H at an interstitial site in low-density amorphous InGaZnO4, ρ = 5.53 g cm⁻³, H attached to both Zn (1.65 Å) and In (1.85 Å), 2.74 Å from the closest O, charge state q = -1
functional: r²SCAN
remark: a learned potential made the glass; this method's wavenumbers just missed their lab check
largest harmonic wavenumber of the hydrogen vibrations: 1726 1/cm
H Bader charge: -0.43 e

amorphous SiO2 with an areal fluorine density of 4.1 atoms/nm², etch step (*O)2SiF2 + H2O(g) → (*O)SiF2(OH) + *OH (H2O breaking the Si-O back bond), at the silicon atom that originally has 1.56 and 1.58 Å Si-F bonds and 1.60 and 1.61 Å Si-O bonds, losing the 1.61 Å bond, 1.45 nm² per cell
functional: transition-state theory on r2SCAN+rVV10
remark: this method missed its lab check on barriers; one patch of a glass that a learned potential made; one site of one small amorphous model; the surface is metastable, as it has a lower form
base-10 logarithm of the reaction rate in s⁻¹ per unoccupied site, starting from the gaseous reactant at 1 Torr and 25 °C: -10.9
base-10 logarithm of the reaction rate in s⁻¹ per unoccupied site, starting from the gaseous reactant at 1 Torr and 250 °C: -5.3
base-10 logarithm of the reaction rate in s⁻¹ per unoccupied site, starting from the gaseous reactant at 1 Torr and 600 °C: -2.1
base-10 logarithm of the first-order rate constant in s⁻¹ for reaction of the adsorbed reactant at 25 °C: -6.7
base-10 logarithm of the first-order rate constant in s⁻¹ for reaction of the adsorbed reactant at 250 °C: 1.1
base-10 logarithm of the first-order rate constant in s⁻¹ for reaction of the adsorbed reactant at 600 °C: 5.2